Calculated properties

compound, symmetry, functional, result
rhombohedral YNi2SbO6, #146, r2SCAN+U, √⟨u²⟩ per Cartesian component for Y at 0 K 0.035 angstrom; √⟨u²⟩ per Cartesian component for Ni at 0 K 0.039 angstrom; √⟨u²⟩ per Cartesian component for Sb at 0 K 0.028 angstrom; √⟨u²⟩ per Cartesian component for O at 0 K 0.053 angstrom
orthorhombic K3VS4, #62, r2SCAN+rVV10, √⟨u²⟩ per Cartesian component for K at 0 K 0.068 angstrom; √⟨u²⟩ per Cartesian component for V at 0 K 0.046 angstrom; √⟨u²⟩ per Cartesian component for S at 0 K 0.063 angstrom
rhombohedral Co5RhO8, #166, r2SCAN+U, √⟨u²⟩ per Cartesian component for Co at 0 K 0.035 angstrom; √⟨u²⟩ per Cartesian component for Rh at 0 K 0.028 angstrom; √⟨u²⟩ per Cartesian component for O at 0 K 0.048 angstrom
tetragonal Na4UMo4O16, #88, r2SCAN+U, √⟨u²⟩ per Cartesian component for Na at 0 K 0.068 angstrom; √⟨u²⟩ per Cartesian component for U at 0 K 0.029 angstrom; √⟨u²⟩ per Cartesian component for Mo at 0 K 0.037 angstrom; √⟨u²⟩ per Cartesian component for O at 0 K 0.064 angstrom
langasite-type Ca3Al3TaSi2O14, -, r²SCAN, √⟨u²⟩ per Cartesian component for Ca at 0 K 0.052 angstrom; √⟨u²⟩ per Cartesian component for Al at 0 K 0.045 angstrom; √⟨u²⟩ per Cartesian component for Ta at 0 K 0.029 angstrom; √⟨u²⟩ per Cartesian component for Si at 0 K 0.042 angstrom; √⟨u²⟩ per Cartesian component for O at 0 K 0.057 angstrom
orthorhombic YNiGe3, #65, r²SCAN, √⟨u²⟩ per Cartesian component for Y at 0 K 0.038 angstrom; √⟨u²⟩ per Cartesian component for Ni at 0 K 0.041 angstrom; √⟨u²⟩ per Cartesian component for Ge at 0 K 0.042 angstrom
triclinic Ba3Bi2RuO9, #2, r²SCAN, √⟨u²⟩ per Cartesian component for Ba at 0 K 0.040 angstrom; √⟨u²⟩ per Cartesian component for Bi at 0 K 0.030 angstrom; √⟨u²⟩ per Cartesian component for Ru at 0 K 0.031 angstrom; √⟨u²⟩ per Cartesian component for O at 0 K 0.069 angstrom
orthorhombic Ba3Nb16O23, #65, r²SCAN, √⟨u²⟩ per Cartesian component for Ba at 0 K 0.037 angstrom; √⟨u²⟩ per Cartesian component for Nb at 0 K 0.031 angstrom; √⟨u²⟩ per Cartesian component for O at 0 K 0.053 angstrom
Fe2HfGe, Fm-3m, r²SCAN, √⟨u²⟩ per Cartesian component for Fe at 0 K 0.037 angstrom; √⟨u²⟩ per Cartesian component for Hf at 0 K 0.026 angstrom; √⟨u²⟩ per Cartesian component for Ge at 0 K 0.036 angstrom
rhombohedral perovskite BiAlO3, -, r²SCAN, √⟨u²⟩ per Cartesian component for Bi at 0 K 0.032 angstrom; √⟨u²⟩ per Cartesian component for Al at 0 K 0.043 angstrom; √⟨u²⟩ per Cartesian component for O at 0 K 0.055 angstrom
cubic MgMn2Te4, #227, r2SCAN+rVV10, √⟨u²⟩ per Cartesian component for Mg at 0 K 0.062 angstrom; √⟨u²⟩ per Cartesian component for Mn at 0 K 0.050 angstrom; √⟨u²⟩ per Cartesian component for Te at 0 K 0.043 angstrom
tetragonal BaTe2, #140, r2SCAN+rVV10, √⟨u²⟩ per Cartesian component for Ba at 0 K 0.042 angstrom; √⟨u²⟩ per Cartesian component for Te at 0 K 0.044 angstrom
Ba3HfIr2O9, P63/mmc, r²SCAN, √⟨u²⟩ per Cartesian component for Ba at 0 K 0.036 angstrom; √⟨u²⟩ per Cartesian component for Hf at 0 K 0.026 angstrom; √⟨u²⟩ per Cartesian component for Ir at 0 K 0.025 angstrom; √⟨u²⟩ per Cartesian component for O at 0 K 0.057 angstrom
trigonal Dy2O2S, #164, r²SCAN, √⟨u²⟩ per Cartesian component for Dy at 0 K 0.029 angstrom; √⟨u²⟩ per Cartesian component for O at 0 K 0.053 angstrom; √⟨u²⟩ per Cartesian component for S at 0 K 0.048 angstrom
orthorhombic BaSi2, -, r²SCAN, √⟨u²⟩ per Cartesian component for Ba at 0 K 0.042 angstrom; √⟨u²⟩ per Cartesian component for Si at 0 K 0.059 angstrom
EuCl3, P21/m, r2SCAN+rVV10, √⟨u²⟩ per Cartesian component for Eu at 0 K 0.039 angstrom; √⟨u²⟩ per Cartesian component for Cl at 0 K 0.057 angstrom
tetragonal Yb2AlSi2, #127, r²SCAN, √⟨u²⟩ per Cartesian component for Yb at 0 K 0.033 angstrom; √⟨u²⟩ per Cartesian component for Al at 0 K 0.057 angstrom; √⟨u²⟩ per Cartesian component for Si at 0 K 0.050 angstrom
rhombohedral ZnSnF6, #148, r²SCAN, √⟨u²⟩ per Cartesian component for Zn at 0 K 0.043 angstrom; √⟨u²⟩ per Cartesian component for Sn at 0 K 0.035 angstrom; √⟨u²⟩ per Cartesian component for F at 0 K 0.065 angstrom
tetragonal Rh2UO6, #136, r²SCAN, √⟨u²⟩ per Cartesian component for Rh at 0 K 0.029 angstrom; √⟨u²⟩ per Cartesian component for U at 0 K 0.025 angstrom; √⟨u²⟩ per Cartesian component for O at 0 K 0.055 angstrom
monoclinic RbEu(SO4)2, #15, r²SCAN, √⟨u²⟩ per Cartesian component for Rb at 0 K 0.055 angstrom; √⟨u²⟩ per Cartesian component for Eu at 0 K 0.036 angstrom; √⟨u²⟩ per Cartesian component for S at 0 K 0.044 angstrom; √⟨u²⟩ per Cartesian component for O at 0 K 0.063 angstrom
rhombohedral Sr7Hf(BO3)6, #148, r²SCAN, √⟨u²⟩ per Cartesian component for Sr at 0 K 0.043 angstrom; √⟨u²⟩ per Cartesian component for Hf at 0 K 0.029 angstrom; √⟨u²⟩ per Cartesian component for B at 0 K 0.054 angstrom; √⟨u²⟩ per Cartesian component for O at 0 K 0.063 angstrom
ilmenite-type ZnMnO3, -, r2SCAN+U, √⟨u²⟩ per Cartesian component for Zn at 0 K 0.042 angstrom; √⟨u²⟩ per Cartesian component for Mn at 0 K 0.034 angstrom; √⟨u²⟩ per Cartesian component for O at 0 K 0.052 angstrom
monoclinic MoAl3, #12, r²SCAN, √⟨u²⟩ per Cartesian component for Mo at 0 K 0.031 angstrom; √⟨u²⟩ per Cartesian component for Al at 0 K 0.049 angstrom
rhombohedral Li(O2)4, #166, r2SCAN+rVV10, √⟨u²⟩ per Cartesian component for Li at 0 K 0.097 angstrom; √⟨u²⟩ per Cartesian component for O at 0 K 0.081 angstrom